Calculated properties

Q: What does r²SCAN give for zinc monosulfide (P6₃mc, hexagonal) (wurtzite, uniaxial tension along [21̄1̄0], all other stress components relaxed)?
A: The volume change (at 1% tensile strain) is 0.4 %, the volume change (at 2.5% tensile strain) is 1.0 %, the volume change (at 5% tensile strain) is 1.9 %, the volume change (at 7.5% tensile strain) is 2.6 %, the volume change (at 10% tensile strain) is 3.3 % and the volume change (at 12.5% tensile strain) is 3.8 %.

Task: estimate the r²SCAN result for gallium mononitride (F4̄3m, cubic) (under [110] uniaxial tensile stress).
Answer: volume change (at 1% tensile strain) 0.5 %, volume change (at 2.5% tensile strain) 1.2 %, volume change (at 5% tensile strain) 2.2 %, volume change (at 7.5% tensile strain) 3.2 %, volume change (at 10% tensile strain) 4.0 % and volume change (at 12.5% tensile strain) 4.7 %

Task: estimate the r²SCAN result for platinum monosilicide (Pnma, orthorhombic) (MnP-type phase, lattice parameters b < a < c, shear deformation in the (010)[001] system with relaxation of the other stresses) (remark: in r2SCAN the structure is unstable, or nearly so, even before it's strained).
Answer: volume change (at 19.2% shear strain) 1.9 % and volume change (at 21% shear strain) 2.2 %

Task: estimate the r²SCAN result for an ordered alloy formed by replacing 1 out of every 16 Cu atoms with Ni in copper (Fm3̄m, cubic) (neutral Cu₁₅Ni cell of space group Im-3m, uniaxial tension along [110], other stress components relaxed).
Answer: volume change (at 10% tensile strain) 1.6 %